Simulation summary

We ran r2SCAN+rVV10 on NbCl5 on Ru(0001) bearing a (2×2) quarter layer of O at hcp sites (molecular adsorption, coverage 0.99 nm⁻²) and found that its shortest bond from adsorbate Cl to surface Ru is 2.46 Å, its shortest bond from adsorbate Nb to surface O is 2.04 Å and its largest change in Nb-Cl bond length on adsorption is 0.393 Å.